Computed values

When a Ga atom (bonded to 4 O; 2.94 Å from the defect) at interstitial H (charge -1; as H on metal; nearest metals In at 1.8 Å, Zn at 2.7 Å, Zn at 2.7 Å, Ga at 2.9 Å and Ga at 3.3 Å) in amorphous InGaZnO4 of low density (5.24 g/cm³) is calculated with r²SCAN (remark: not checked against measurements; a learned potential made the glass; usually not the lowest form at this charge; without the cell's charged background, about 0.2 eV higher per unit of positive charge; with the core hole its sign may differ), the initial-state Ga 1s binding-energy shift (relative to its element's mean in the defect-free film) is 0.26 eV and the initial-state Ga 1s binding-energy shift (relative to the same atom without the defect) is 0.00 eV.

When a Ga atom (bonded to 4 O; to 5 O without the defect; 3.94 Å from the defect) at interstitial H (charge -1; as a hydroxyl; nearest metals Ga at 2.3 Å, Zn at 2.5 Å, Ga at 2.8 Å, Zn at 2.8 Å and Ga at 2.9 Å) in amorphous In-Ga-Zn oxide (In:Ga:Zn = 1:3:2) is calculated with r²SCAN (remark: not checked against measurements; a learned potential made the glass; metals trap two of the electrons, and in HSE06 such forms are almost never as stable as charge +1; without the cell's charged background, about 0.2 eV higher per unit of positive charge; with the core hole its sign may differ), the initial-state Ga 1s binding-energy shift (relative to its element's mean in the defect-free film) is 0.06 eV and the initial-state Ga 1s binding-energy shift (relative to the same atom without the defect) is 0.09 eV.